r²SCAN+rVV10 gives the reaction O-H* + WCl5 → O-WCl4* + HCl on methylated amorphous SiO2 with 2.8 Si-CH3/nm² and 1.4 OH/nm² (model of SiOCH) (lateral cell area: 1.45 nm²) (remark: one patch of a glass that a learned potential made; the slab may have a lower form) a H–Cl separation at the saddle point for the bond that forms of 1.48 Å, a W–O separation at the saddle point for the bond that forms of 1.99 Å, an O–H separation at the saddle point for the bond that breaks of 1.30 Å, a W–Cl separation at the saddle point for the bond that breaks of 2.64 Å, a lower limit on the imaginary-mode wavenumber at the TS of 747 1/cm and a zero-point energy difference between the transition state and the separated reactants of -0.11 eV. RPBE predicts that Co at the coincidence-site interface formed by Ru(0001) and wurtzite-type AlN(000-1) with N termination (one solute per 0.76 nm² of interface, lattice-matched at 4:3 surface cells with a 30° twist, mismatch strain of 0.5% and 0.5% taken up by AlN) (remark: not checked against measurements; an idealized interface, with no sites tried inside the AlN) has an E_seg at the most favorable segregation site, relative to a substitutional site in bulk Ru (negative if bound) of -0.29 eV.